First-principles data

ωB97M-V/SMD//B3LYP-D4 predicts that the intermediate in the aqueous cleavage of the Si-H bond of Si(OH)3-H by HF (3 further explicit waters, etchant at 1 mol/L, associative path; at this point: adduct) has a Si-H Wiberg bond order (bond to the leaving group) of 0.82, an intrinsic atomic orbital charge on the central Si of 1.67 e, an intrinsic atomic orbital charge on the leaving H of -0.25 e and a Si-F Wiberg bond order (new bond) of 0.47.